Computed values

Nb2C (P-3m1) | PBE | formation energy -0.55 eV per atom [experiment: Nb2C (Co2N type): formation enthalpy -44.5 kcal/mol (298 K)]
Heusler MnNi2Sb | PET-OMat-S (machine-learned potential) | formation energy -0.13 eV per atom
Sn2GeSi21 (Cmm2, orthorhombic) | PET-MAD-S 1.6 (machine-learned potential) | formation energy 0.16 eV per atom
MnVO3 (R3c, rhombohedral) | r2SCAN | formation energy -2.40 eV per atom
AlGaTeSe, sheet | r2SCAN (remark: doubtful: it includes the strain energy of another functional's geometry) | formation energy -0.59 eV per atom
Hf6NbN7 (R-3m) | PBE | formation energy -1.65 eV per atom
L12 LaPd3 | PBE (remark: doubtful: it includes the strain energy of another functional's geometry) | formation energy -0.73 eV per atom
BiNbTe4 (Imma) | SevenNet-l3i5+D3(BJ) (machine-learned potential) | formation energy -0.22 eV per atom
CdMg3STe3 (Pmm2, orthorhombic) | PBE | formation energy -0.87 eV per atom
monoclinic InSe (C2/m) | PBE+D3 (remark: doubtful: it includes the strain energy of another functional's geometry) | formation energy -0.52 eV per atom [experiment: InSe (rhombohedral, R3m): formation enthalpy -118 kJ/mol, or -0.6115 eV/atom (298 K)]
Ca6SiGeO2 (Imm2, orthorhombic) | PBEsol | formation energy -1.60 eV per atom
MoSeTe (Cm, monoclinic) | r2SCAN (remark: doubtful: it includes the strain energy of another functional's geometry) | formation energy -0.52 eV per atom
chalcopyrite BeSiAs2 | PBE | formation energy -0.21 eV per atom
Hf2Zr4C3N3 (C2/m, monoclinic) | SevenNet-0 (machine-learned potential) | formation energy -1.38 eV per atom
HfTa2C3 (I4/mmm, tetragonal) | MACE-MPA-0 (machine-learned potential) | formation energy -0.81 eV per atom
Si2GeSn (Cm, monoclinic) | PBEsol | formation energy 0.22 eV per atom
PbHg2Zn3Se6 (Cm) | PET-MAD-S 1.6 (machine-learned potential) | formation energy -0.57 eV per atom
InGaNAs (P3m1) | PBEsol | formation energy -0.11 eV per atom
PdNiSi2 (Pmn2_1, orthorhombic) | PBEsol | formation energy -0.56 eV per atom
FeRu (C2/m) | PBE (remark: doubtful: it includes the strain energy of another functional's geometry) | formation energy 0.12 eV per atom
Ni2Pt4Si3 (Amm2, orthorhombic) | LDA (remark: doubtful: it includes the strain energy of another functional's geometry) | formation energy -0.60 eV per atom
Y3TlZnP4 (P-43m) | PBE | formation energy -0.83 eV per atom
In3GaSbP3 (Amm2) | PBEsol | formation energy -0.17 eV per atom
ScCoSn (Fmmm, orthorhombic) | PET-OMat-S (machine-learned potential) | formation energy -0.29 eV per atom
In3GaTe2Se2 (Cm, monoclinic), sheet, 1 monolayer | PBE+D3(BJ) | formation energy -0.30 eV per atom
TiNbRu2 (Fm-3m, cubic) | WC (remark: doubtful: it includes the strain energy of another functional's geometry) | formation energy -0.46 eV per atom
Sr4HfZr3O12 (P4/m, tetragonal) | SevenNet-0 (machine-learned potential) | formation energy -3.30 eV per atom
zinc metagermanate (ZnGeO3) (Cm, monoclinic) | PBE (remark: doubtful: it includes the strain energy of another functional's geometry) | formation energy -1.40 eV per atom
Rh2O3(II)-type gallium oxide | LDA (remark: doubtful: it includes the strain energy of another functional's geometry) | formation energy -2.18 eV per atom [experiment: Ga2O3 (β, C2/m): formation enthalpy -260.3 kcal/mol (298 K)]
BiInSe3 (R3m) | PBE+D3(BJ) | formation energy -0.45 eV per atom
BaSrZrRuO6 (Pmmm, orthorhombic) | LDA (remark: doubtful: it includes the strain energy of another functional's geometry) | formation energy -2.93 eV per atom
AlInGa4P3As3 (P1, triclinic) | PBE (remark: doubtful: it includes the strain energy of another functional's geometry) | formation energy -0.35 eV per atom